Calculations on Sr2CdO3 (Immm) with r2SCAN yield a volume of 16 Å³/atom.